* VSSe (P6$_3$mc, hexagonal), on the lattice of SnSSe: PBE magnetic moment 0.36 Bohr magnetons per atom
* wurtzite MgTe, -3% biaxial strain in the (0001) plane: GW (G₀W₀@PBE) calculated minimum direct energy gap 3.654 eV [lab value: unstrained MgTe (β, wurtzite, P63mc): band gap = 3.49 eV (direct)]
* B$_4$N$_3$P (Cm, monoclinic), +1.5% biaxial strain in the (001) plane, other dimensions held: GFN1-xTB (tight binding) hole conductivity effective mass (directional harmonic mean) 0.552 m0, strain energy per atom 7.307 meV per atom, ⟨σ$_∥$⟩ (tension positive) 10.21 GPa
* BaAl$_2$HfO$_6$ (P4/mmm, tetragonal): r2SCAN hole conductivity effective mass (directional harmonic mean) 2.041 m0
* HfZrTi$_2$Si$_4$ (Pm, monoclinic), +1.5% uniaxial strain along [001]: PET-OMAD-S (machine-learned potential) V/N 15.9 A^3/atom
* Ag$_6$AsPO$_8$ (P23, cubic), at 12 GPa: PBEsol a-axis length 5.850 Å, density 7.307 g/cm3, avg. NN distance r$_{NN}$ 1.856 Å, smallest first-neighbour distance of phosphorus 1.550 Å, first-shell P bond distance (max.) 1.550 Å, (V − V$_0$)/V$_0$ -9.326 %
* SnSi5C6 (P3m1), -2% uniaxial strain along [0001]: PBE strain energy per atom 6.939 meV per atom, uniaxial stress (+ tensile, − compressive) -9.710 GPa
* Cs$_2$PtGe$_2$ (P-3m1, trigonal): PBE formation energy -0.12 eV per atom
* CuNi$_7$ (Fm-3m, cubic): PBE V/N 11.0 A^3/atom
* MgNiO$_2$ (R-3m, rhombohedral), +2.4% biaxial strain in the (0001) plane, other dimensions held: PW91 magnetic moment 0.00 Bohr magnetons per atom
* KNaH$_2$ (P4/mmm, tetragonal), +4.5% shear strain between [110] and [001]: RPBE+D3 calculated minimum direct energy gap 2.928 eV
* TiMnO$_4$ (Cmmm, orthorhombic): r2SCAN maximum atom-resolved spin moment 2.836 Bohr magnetons
* AuPb$_4$ (Ccce, orthorhombic), started as Ccce: AM05 (remark: doubtful: it includes the strain energy of another functional's geometry) formation energy -0.02 eV per atom
* PbSrZrSnO6 (F-43m): r2SCAN formation energy -2.58 eV per atom
* CdNi$_2$Cl$_6$, 2D form: HSE06 calculated electronic band gap 4.31 eV
* Sr$_2$HfZrO$_6$ (Amm2, orthorhombic): MACE-MPA-0+D3(BJ) (machine-learned potential) formation energy -3.52 eV per atom